DFT results

Within r2SCAN+rVV10, AgGaCl5 (C2/c) is found to have a m$_e$* of 2.60 m_e.
beryllium phosphide (P4$_2$/nmc, no. 137) was studied in r2SCAN, where its m$_e$* equals 0.30 m_e.
SnHg$_2$F$_6$ (P$\bar{1}$, no. 2) was studied in r2SCAN+rVV10, where its m$_e$* equals 0.57 m_e.
C$_2$H$_{12}$Cl$_6$N$_6$Sn (C2/c, no. 15) was studied in r2SCAN+rVV10, where its m$_e$* equals 1.40 m_e.
ZnCsCl$_3$ (C2/m, no. 12) was studied in r2SCAN+rVV10, where its m$_e$* equals 0.46 m_e.
C14H28MnN6O4S2 (P-1) was studied in r2SCAN+rVV10, where its m$_e$* equals 5.20 m_e.
Within r2SCAN+rVV10, chalcopyrite silver indium diselenide (I$\bar{4}$2d, no. 122) is found to have a m$_e$* of 0.07 m_e.
SnTiSr$_2$O$_6$ (Fm$\bar{3}$m, no. 225) was studied in r2SCAN, where its m$_e$* equals 4.20 m_e.
Within r2SCAN, LaSrO$_2$Br (Cmcm, no. 63) is found to have a m$_e$* of 0.53 m_e.
Within r2SCAN, InHgCsF$_6$ (Imma, no. 74) is found to have a m$_e$* of 0.63 m_e.
Within r2SCAN, TlPt(SO4)2 (C2/m, no. 12) is found to have a m$_e$* of 6.10 m_e.
CoMg$_{30}$YO$_{32}$ (P4/mmm, no. 123) was studied in r2SCAN+U, where its m$_e$* equals 0.37 m_e.